{"formula": "amorphous In-Ga-Zn oxide (In:Ga:Zn = 4:2:3)", "case": "O atom (bonded to 3 In and 1 Zn; 2.55 Å from the defect) at an O vacancy holding one H (charge -1; as H on metal; the missing O was bonded to 3 In and 1 Zn; nearest metals In at 2.0 Å, In at 2.0 Å, Zn at 2.3 Å, In at 2.7 Å and Zn at 3.2 Å)", "xc": "r2SCAN", "remark": "not checked against measurements; a learned potential made the glass; it may ionize in a larger cell; metals trap two of the electrons, and in HSE06 such forms are almost never as stable as charge +1; without the cell's charged background, about 0.2 eV higher per unit of positive charge; with the core hole its sign may differ", "initial-state O 1s binding energy relative to the average for oxygen in the defect-free film [eV]": -0.12, "initial-state oxygen 1s core-electron binding energy minus that of the same atom without the defect [eV]": -0.20}
{"formula": "non-crystalline In-Zn oxide of metal composition In:Zn = 1:5", "case": "O atom (bonded to 4 Zn; 3.31 Å from the defect) at interstitial H (charge -1; as H on metal; nearest metals In at 1.8 Å, Zn at 1.8 Å, Zn at 2.8 Å, Zn at 2.9 Å and Zn at 3.0 Å)", "xc": "r2SCAN", "remark": "not checked against measurements; a learned potential made the glass; usually not the lowest form at this charge; without the cell's charged background, about 0.2 eV higher per unit of positive charge; with the core hole its sign may differ", "initial-state O 1s binding energy relative to the average for oxygen in the defect-free film [eV]": 0.02, "initial-state oxygen 1s core-electron binding energy minus that of the same atom without the defect [eV]": -0.01}
{"formula": "non-crystalline Ga-Zn oxide of metal composition Ga:Zn = 1:1", "case": "O atom (bonded to 2 Ga and 1 Zn; 3.91 Å from the defect) at interstitial H (charge -1; as a hydroxyl; nearest metals Zn at 2.4 Å, Ga at 2.5 Å, Ga at 2.6 Å, Zn at 2.6 Å and Ga at 2.9 Å)", "xc": "r2SCAN", "remark": "not checked against measurements; a learned potential made the glass; metals trap two of the electrons; without the cell's charged background, about 0.2 eV higher per unit of positive charge; with the core hole its sign may differ", "initial-state O 1s binding energy relative to the average for oxygen in the defect-free film [eV]": 0.08, "initial-state oxygen 1s core-electron binding energy minus that of the same atom without the defect [eV]": 0.10}
{"formula": "non-crystalline In-Ga oxide of metal composition In:Ga = 1:1", "case": "O atom (bonded to 3 In and 1 Ga; 3.45 Å from the defect) at an O vacancy (charge +2; the missing O was bonded to 2 In and 1 Ga; nearest metals In at 1.9 Å, In at 2.3 Å, Ga at 2.6 Å, Ga at 3.1 Å and In at 3.2 Å)", "xc": "r2SCAN", "remark": "not checked against measurements; a learned potential made the glass; without the cell's charged background, about 0.2 eV higher per unit of positive charge; with the core hole its sign may differ", "initial-state O 1s binding energy relative to the average for oxygen in the defect-free film [eV]": 0.34, "initial-state oxygen 1s core-electron binding energy minus that of the same atom without the defect [eV]": 0.02}
{"formula": "non-crystalline In-Zn oxide of metal composition In:Zn = 2:1", "case": "O atom (bonded to 2 In and 2 Zn; 2.76 Å from the defect) at an O vacancy holding two H (charge +2; as one H on metal and a hydroxyl; the missing O was bonded to 2 In and 2 Zn; nearest metals Zn at 2.2 Å, In at 2.2 Å, Zn at 2.3 Å, In at 2.6 Å and In at 2.9 Å)", "xc": "r2SCAN", "remark": "not checked against measurements; a learned potential made the glass; includes a lasting rearrangement of the glass; without the cell's charged background, about 0.2 eV higher per unit of positive charge; with the core hole its sign may differ", "initial-state O 1s binding energy relative to the average for oxygen in the defect-free film [eV]": 0.37, "initial-state oxygen 1s core-electron binding energy minus that of the same atom without the defect [eV]": 0.42}
{"formula": "In-Ga-Zn oxide (amorphous, 2:1:1 metal atomic ratio)", "case": "O atom (bonded to 2 In and 1 Ga; 2.39 Å from the defect) at an O vacancy (charge +2; the missing O was bonded to 2 Ga and 1 Zn; nearest metals Ga at 1.8 Å, Zn at 1.9 Å, Ga at 2.7 Å, Ga at 2.7 Å and Ga at 3.4 Å)", "xc": "r2SCAN", "remark": "not checked against measurements; a learned potential made the glass; without the cell's charged background, about 0.2 eV higher per unit of positive charge; with the core hole its sign may differ", "initial-state O 1s binding energy relative to the average for oxygen in the defect-free film [eV]": 0.13, "initial-state oxygen 1s core-electron binding energy minus that of the same atom without the defect [eV]": 0.45}
{"formula": "non-crystalline In2O3", "case": "O atom (bonded to 4 In; 3.19 Å from the defect) at an O vacancy holding one H (charge +1; as H on metal; the missing O was bonded to 4 In; nearest metals In at 2.0 Å, In at 2.1 Å, In at 2.2 Å, In at 2.9 Å and In at 3.5 Å)", "xc": "r2SCAN", "remark": "not checked against measurements; a learned potential made the glass; without the cell's charged background, about 0.2 eV higher per unit of positive charge; with the core hole its sign may differ", "initial-state O 1s binding energy relative to the average for oxygen in the defect-free film [eV]": -0.16, "initial-state oxygen 1s core-electron binding energy minus that of the same atom without the defect [eV]": -0.02}
{"formula": "In-Ga-Zn oxide (amorphous, 10:1:1 metal atomic ratio)", "case": "O atom (bonded to 2 In and 1 Ga; 2.75 Å from the defect) at interstitial H (charge +1; as a hydroxyl; nearest metals Zn at 2.5 Å, In at 2.7 Å, In at 2.8 Å, In at 2.8 Å and In at 3.4 Å)", "xc": "r2SCAN", "remark": "not checked against measurements; a learned potential made the glass; without the cell's charged background, about 0.2 eV higher per unit of positive charge; with the core hole its sign may differ", "initial-state O 1s binding energy relative to the average for oxygen in the defect-free film [eV]": 0.06, "initial-state oxygen 1s core-electron binding energy minus that of the same atom without the defect [eV]": 0.08}